DFT results

ZrP2O7 [Pnnm], O vacancy, site 8h at 0.2 0.93 0.27 | r2SCAN with HSE06 band edges (remark: further charges may be stable; The perfect crystal gains by a distortion that a defect or a carrier set off in another calculation, so it is probably unstable at 0 K, and these numbers are for the undistorted form) | (+1/+2) CTL above the VBM 1.79 eV | (+1/+2) CTL below the CBM 4.28 eV | (0/+1) CTL above the VBM 2.40 eV | (0/+1) CTL below the CBM 3.67 eV | (-1/0) CTL above the VBM 5.72 eV | (-1/0) CTL below the CBM 0.35 eV
Bi12SnO20 [I23], Cl on O's site, site 8c at 0.19 0.19 0.19, in the growth that favours it most | r2SCAN with HSE06 band edges | formation energy for EF in the middle of the band gap 0.95 eV
Ti3AlC [Pm-3m], (100) surface, ending in Ti2C over TiAl | r²SCAN | work function Φ 4.34 eV
MgZn4O5 [P3m1], F on O's site, site 1b at 1/3 2/3 0.22 | r2SCAN with HSE06 band edges | (0/+1) CTL above the VBM 2.67 eV | (0/+1) CTL below the CBM 0.05 eV
Sc0.5Zr0.5N [Fm-3m, #225], random alloy | r²SCAN (remark: Its Zr was calculated without spin, though such an ion may have a moment. In our three tests the state with spin was the lower, so these values may be a wrong state's) | mean first-shell distance R for Sc–N pairs 2.27 Å | mean first-shell distance R for Zr–N pairs 2.28 Å
LaZn3As3 [Pnma, #62], interstitial As (As_{i}) | r2SCAN with HSE06 band edges | (-1/+1) CTL above the VBM 0.32 eV | (-1/+1) CTL below the CBM 0.12 eV
InGaAs2 [I-42d], Ga vacancy | r2SCAN+rVV10 with HSE06 band edges | number of unpaired electrons (q = +1) 0.00 | number of unpaired electrons (q = -1) 0.00 | number of unpaired electrons (q = -2) 1 | number of unpaired electrons (q = -3) 0.00
LaV0.5Cr0.5O3 [P21/c, #14], random alloy | HSE | calculated bandgap energy 2.75 eV